Calculations on hydrogen interstitial (H_i) in a-In-Sn-Zn-O with In:Sn:Zn = 3:1:2 with DFT-r2SCAN (remark: a learned potential made the glass; not checked against measurements; leaves out levels buried in the valence band; some of its traps are shallow in r2SCAN, and may ionise in a larger cell) yield a site standard deviation of the occupied KS defect level for hydroxyl plus two trapped electrons at charge -1 of 0.23 eV.